First-principles data

methylated amorphous SiO2 (a model of SiOCH), with 2.8 Si-CH3 and 1.4 OH per nm², carrying the product of O-H* + Ru(EtCp)(dmpd) → O-Ru(EtCp)* + Hdmpd, reaction Ru(EtCp)* + H2 → RuH* + EtCpH, 1.45 nm² cell; optB88-vdW//r²SCAN+rVV10 (remark: not checked against measurements; from a constrained structure, not a true saddle; one patch of a glass that a learned potential made; the precursor's own reaction is doubtful; the slab may have a lower form); surface reaction barrier starting from the adsorbed state: 0.82 eV; transition-state level, with the zero of energy at the separated reactants: 0.44 eV